{"compound": "CdMg3F8", "space_group": "C2/m", "method": "GLLB-SC", "CBM effective mass [m_e]": 0.74}
{"compound": "vanadium pentoxide", "space_group": "P2_1/c", "method": "PBEsol", "CBM effective mass [m_e]": 0.98}
{"compound": "Sc2Se3", "space_group": "R-3m", "method": "LDA", "CBM effective mass [m_e]": 0.51}
{"compound": "lithium niobate", "space_group": "C2/m", "system": "uniaxial strain ∥ [100]: -0.8%", "method": "PBE", "CBM effective mass [m_e]": 1.37}
{"compound": "LiScHf2O6", "space_group": "Pmm2", "method": "PBEsol", "CBM effective mass [m_e]": 0.73}
{"compound": "GaAlAsSb", "space_group": "R3m", "system": "in the GaAlPSb lattice", "method": "PBEsol", "CBM effective mass [m_e]": 0.23}
{"compound": "Ti3GeO8", "space_group": "P3m1", "method": "GFN1-xTB (tight binding)", "remark": "doubtful", "CBM effective mass [m_e]": 2.20}
{"compound": "sodium hexafluorogallate", "space_group": "Fm-3m", "method": "PBEsol", "CBM effective mass [m_e]": 0.56}
{"compound": "YAlSi2O7", "space_group": "C2/m", "method": "revTPSS", "CBM effective mass [m_e]": 0.47}
{"compound": "GeSi3O8", "space_group": "P3m1", "method": "LDA", "CBM effective mass [m_e]": 0.59}
{"compound": "Cs4KF5", "space_group": "C2/m", "method": "PBEsol", "CBM effective mass [m_e]": 0.41}
{"compound": "HgMgS2", "space_group": "P3m1", "method": "rSCAN", "CBM effective mass [m_e]": 0.16}
{"compound": "Cs2Ni3P2I2", "space_group": "Fmm2", "system": "at 1 GPa", "method": "PBEsol", "CBM effective mass [m_e]": 0.74}
{"compound": "KMgNiO6I", "space_group": "P312", "system": "+1.2% biaxial strain in the (0001) plane", "method": "r²SCAN", "CBM effective mass [m_e]": 0.69}
{"compound": "Cs2AgCrCl6", "space_group": "P-3m1", "method": "PBE", "remark": "doubtful", "CBM effective mass [m_e]": 2.48}
{"compound": "In3GaP4", "space_group": "Amm2", "system": "-0.75% (001) biaxial strain", "method": "LDA", "CBM effective mass [m_e]": 0.06}